Calculated properties

With r2SCAN, we obtain for RbInBr2F2 (space group P4/mmm) a calculated smallest direct band-gap energy Eg,dir of 3.22 eV.